DFT results

Crystal & Space group & Theory & Result \\
\hline
LiEuTiO4 & Pbcm & r2SCAN meta-GGA & universal anisotropy 4.6 \\
Cu₃TaSe₄(110) (P4̄3m) covered by BAs(110) (F4̄3m) & - & r2SCAN+rVV10 & ideal work of separation 0.63 J m⁻²; interfacial dipole energy -1.36 eV \\
orthorhombic CrFe₄Ga & Imma & r2SCAN+SOC & μ_orb of Cr (spins ∥ b) -0.012 μ_B; orbital contribution to the Cr magnetic moment with spins oriented along the a axis -0.019 μ_B \\
monoclinic KH₂PO₃S & Cm & r2SCAN meta-GGA & √⟨u_a²⟩ of S at 298 K 0.151 Å; rms displacement of S along the b axis at 298 K 0.140 Å; √⟨u_c²⟩ of S at 298 K 0.110 Å \\